H migration toward the surface in the Mo/Si-terminated tetragonal MoSi₂(110) slab, adsorbed H at 9.3 nm⁻² (5/cell), least-bound atom only, rest left on the surface, outward from its best site 2.15–4.3 Å into the slab to its best site in the top 2.15 Å, tunnelling omitted
functional: BEEF-vdW + harmonic transition-state theory on rescaled rev-vdW-DF2 geometries and vibrations
remark: not checked against measurements
common logarithm of the first-order rate constant (s⁻¹) at 200 °C: 8.3
common logarithm of the first-order rate constant (s⁻¹) at 300 °C: 9.2
common logarithm of the first-order rate constant (s⁻¹) at 400 °C: 9.8

migration of the F atom deeper into Al₃Ti at its Al-terminated (110) surface, fluorine at 1.4 atoms per nm², moving from its lowest energy minimum at depths up to 2.15 Å to its lowest at depths of 2.15 to 5 Å
functional: RPBE + harmonic transition-state theory on rescaled rev-vdW-DF2 geometries and vibrations
remark: not checked against measurements
common logarithm of the first-order rate constant (s⁻¹) at 200 °C: 9.5
common logarithm of the first-order rate constant (s⁻¹) at 300 °C: 10.0
common logarithm of the first-order rate constant (s⁻¹) at 400 °C: 10.4